Computed values

We ran DFT (PBEsol) on CaRhNiSi2 (space group I-4m2) and found that its theoretical band gap Eg is 0.00 eV.
When PrPdGa (space group Pnma) is calculated with r2SCAN meta-GGA, the net magnetization is 0.76 μB per atom.
When the Mg-In-Al compound Mg5In4Al (space group P4/mmm, No. 123) is calculated with r2SCAN meta-GGA, the average volume per atom is 22.0 Å³/atom.
When a two-dimensional crystal of GaIn5Se5Te (space group Cm, No. 8) (1 layer) is calculated with TASK (remark: doubtful), the valence band maximum below the vacuum level is 5.98 eV.
We ran r2SCAN+SOC on a Pd dopant on a Rh site (Pd(Rh)) (next to 2 Al and 10 Rh) in Rh-Al compound Rh7Al (space group Fm-3m, No. 225) (1 in 28) and found that its density of electronic states g(E) within roughly 0.4 eV on either side of the Fermi level is 0.945 states/eV per atom.
We ran r2SCAN+SOC on neutral antisite Cu on the Pd sublattice (Cu(Pd)) (site 1 of 2) in Pd-Cu-Ga compound Pd6CuGa (space group P4/mmm, No. 123) (32-atom cell, from the pure elements) and found that its ΔEf is 0.02 eV.
We ran DFT (PBEsol) on the (101) surface of Ta5W4Mo (space group P4/mmm) (12.6 Å film) and found that its workfunction is 4.10 eV.
When a Hg dopant on an Au site (Hg(Au)) (next to 4 In and 4 Sb) in Au3In3BiSb2 (gold indium bismuth antimonide) (space group P3m1, No. 156) (1 in 12) is calculated with HSE06 hybrid DFT (remark: doubtful), the energy of substitution is 0.82 eV.
We ran rVV10 on P substituting for Se (site 2 of 3) in TaWSSe3 (space group P-3m1) (1 in 18) and found that its density of electronic states g(E) within roughly 0.4 eV on either side of the Fermi level is 0.351 states/eV per atom.
When the (110) facet of MgCd2Te3 (magnesium cadmium telluride) (space group Cmc2_1, No. 36) (13.5 Å film) is calculated with sX-LDA, the valence band maximum below the vacuum level is 6.07 eV.
We ran HSE06 hybrid DFT on BeZn4Te5 (space group I-4) and found that its theoretical band gap Eg is 2.58 eV.
When a neutral Ti vacancy (V(Ti)) (12-fold site) in Ti5Te4 (titanium telluride) (space group I4/m, No. 87) (27-atom cell, Ti-rich) is calculated with DFT (PBEsol), the ΔEf is 2.05 eV.
Measurements on UPdIn (ZrNiAl type, P-62m) find an ordered moment of 1.5 μB (single crystal, for U, square-up +-++- structure below 8.5 K, neutron diffraction). When the U-Pd-In compound UPdIn (space group P31m, No. 157) is calculated with r2SCAN meta-GGA, the density of electronic states g(E) within roughly 0.4 eV on either side of the Fermi level is 1.138 states/eV per atom, the spin polarization near the Fermi level is 53.44 % and the maximum spin magnetic moment on a single atom is 2.486 Bohr magnetons.
When Pb substituting for Hg in TaHg3 (space group Pm-3m) (4.17% Pb) is calculated with r2SCAN meta-GGA, the lattice parameter along the a axis is 4.316 Å, the doped-site bond distance d_avg, averaged over the 12 nearest neighbours is 3.083 Å and the ΔV_atom/V_atom is 0.735 %.
We ran r2SCAN meta-GGA on a neutral vanadium vacancy (Vac(V)) (site 2 of 5) in V-Mn-Al compound V12MnAl3 (space group Pmmm, No. 47) (32-atom cell) and found that its average nearest-neighbor outward relaxation at the defect site is -0.024 Å and its greatest distance moved by any host atom is 0.116 Å.
We ran PET-OMat-S (machine-learned potential) on neutral antisite Se on the Pt sublattice (Se(Pt)) (next to 3 Se and 3 Te) in PtSeTe (space group P-3m1, No. 164) (36-atom cell, from the pure elements) (remark: doubtful: it includes the strain energy of another functional's geometry) and found that its ΔEf is 1.92 eV.
When the (100) facet of Rb2PdSe2 (rubidium palladium selenide) (space group Immm, No. 71) (7.6 Å film) is calculated with HSE06 hybrid DFT (remark: doubtful: it includes the strain energy of another functional's geometry), the specific surface energy is 0.59 J m-2.
When a neutral P-on-As antisite in Al5P4As (space group Cm) (50-atom cell, from the pure elements) is calculated with HSE06 hybrid DFT, the ΔEf is -0.24 eV.
When a neutral Se vacancy (V(Se)) (next to 1 Hg and 3 Zn) in Hg2Se2Te5Zn5 (space group P1, No. 1) (28-atom cell, from the pure elements) is calculated with r2SCAN meta-GGA (remark: doubtful: a label or description may not fit the structure that was computed), the ΔEf is 2.00 eV.
When Ac2AsLi6P3 (space group Cm, No. 8) is calculated with DFT (PBEsol), the directionally averaged hole effective mass (harmonic mean) is 0.389 mₑ, the modulus of rigidity (Hill average) is 41.71 GPa, the E_VRH is 99.91 GPa, the highest zone-center phonon frequency of the computed cell is 429.0 cm-1, the E_mix (ref. Li3AcP2 and Li3AcAs2, both P-3m1) is 2.032 meV atom⁻¹ and the isotropic Poisson ratio (VRH) is 0.198.
When AlCo3Ga2Mn3Ta3 (space group Imm2, No. 44) is calculated with r2SCAN meta-GGA (remark: doubtful: the gap is so narrow that the bands may be inverted), the electron effective mass is 1.27 mₑ.
When Ni2PtS2SeTe3 (space group P1, No. 1) is calculated with SOGGA11, the density of electronic states g(E) within roughly 0.4 eV on either side of the Fermi level is 0.477 states/eV per atom.
When Sr2PbC3O9 (space group C2) is calculated with DFT (PBEsol) (remark: doubtful: the cell and its end members may not have kept one structure), the E_mix (ref. PbCO3 and SrCO3, both R32) is -2.861 meV atom⁻¹.
We ran HSEsol on a two-dimensional crystal of Pd2Se3 (palladium selenide) (space group Cmcm, No. 63) (2 layers) and found that its theoretical band gap Eg is 1.18 eV.
When Ge substituting for C in Ti2GaC MAX phase (space group P63/mmc) (1 in 8) is calculated with HSE06 hybrid DFT, the density of electronic states g(E) within roughly 0.4 eV on either side of the Fermi level is 0.291 states/eV per atom.
We ran N12 on a La dopant on an Y site (La(Y)) in YAuO (yttrium gold oxide) (space group P4/nmm, No. 129) (1 in 8) and found that its energy of substitution is 0.13 eV.
We ran PET-OMat-S (machine-learned potential) on the (10-10) surface of Mg2PdGa3 (space group P63/mmc) (13.6 Å film) and found that its specific surface energy is 0.53 J m-2.
We ran r2SCAN meta-GGA on the Mn-Rh-Cd-In compound MnRh6Cd3In2 (space group Cmmm, No. 65) and found that its average distance d_avg from Cd to the 8 nearest atoms is 2.756 Å.
We ran DFT (PBEsol) on Ti6C3O2 (space group C2/m) and found that its density of electronic states g(E) within roughly 0.4 eV on either side of the Fermi level is 0.360 states/eV per atom.
When a Ti dopant on a Cr site (Ti(Cr)) in Cr-Ga-Al compound CrGaAl2 (space group I4/mmm, No. 139) (1 in 8) is calculated with HSE06 hybrid DFT, the density of electronic states g(E) within roughly 0.4 eV on either side of the Fermi level is 0.260 states/eV per atom, the spin polarization near the Fermi level is -14.37 % and the maximum spin magnetic moment on a single atom is 3.472 Bohr magnetons.
When C3SiZr4 (space group P6_3/mmc, No. 194) is calculated with HISS (remark: doubtful), the density of electronic states g(E) within roughly 0.4 eV on either side of the Fermi level is 0.165 states/eV per atom.
We ran DFT (PBEsol) on the (110) facet of Mn-Fe-Ni compound MnFeNi2 (space group Pmmm, No. 47) (4.0 Å film) (remark: not the ground state; doubtful: the cells may differ in a second way, such as a distortion that only some of them made, so their differences needn't come from the stated change) and found that its workfunction is 4.71 eV.